Within DFT-r2SCAN, Ti5Pd [P4/mmm] (under uniaxial strain of -0.8% in the [001] direction) is found to have a mean atomic volume of 16.7 Å3/atom.
Within EAM (force field), NiPtAu2Ag4 [Pm] is found to have a mean atomic volume of 15.9 Å3/atom.
Within DFT-HSE06, MnPtCu2 [P4/mmm] (pressurized to 2.5 GPa) is found to have a mean atomic volume of 13.5 Å3/atom.
Within PET-OMAD-S (machine-learned potential), SrCu [P63/mmc] is found to have a mean atomic volume of 29.9 Å3/atom.